formula  space group  method  lowest zone-center optical phonon frequency (negative if imaginary) [cm⁻¹]  direction-averaged optical dielectric constant  directionally averaged long-wavelength refractive index
Sr4Te2BrCl3  Cm  PBEsol  48.69  4.249  2.061